DFT results

- NbZr2C (Cmcm, orthorhombic), (010) plane strained biaxially by +3%: r²SCAN (remark: without LO-TO splitting) maximum zone-center phonon frequency (no LO-TO splitting) 457 cm⁻¹